Crystal, System, Functional, Remark, "Infrared intensity (per cell, field normal to the surface) [km/mol]"
otherwise H-terminated Si(110), "band of the antisymmetric deformation of CH3 bonded to Si (2 modes per cell) at the reacting site after the step SiH3CH3(g) → SiH2CH3* + H* (at two bonded surface atoms (bare Si and bare Si)), cell area 1.3 nm²", DFT (PBEsol), not checked against measurements; the product may have lower forms, 0.5
(0001) face of beta-Si3N4 carrying 6.0 OH sites and 6.0 NH sites per nm², "band of the bend of OH bonded to Si (mixed with the bend of NH bonded to two Si; motion of the slab's own bonds; 9 modes per cell), cell area 1.5 nm²", DFT (PBEsol), not checked against measurements, 220
OH-terminated amorphous SiO2 (4.1 OH nm⁻²), "band of the O-H stretch of hydrogen-bonded OH bonded to Si (the lower in wavenumber of 2 such; one mode per cell) at the reacting site before the step O-H* + SiMe2(NMe2)2 → O-SiMe(NMe2)2* + CH4, cell area 1.5 nm²", DFT (PBEsol), "not checked against measurements; one small patch, and a learned potential made the glass", 0.1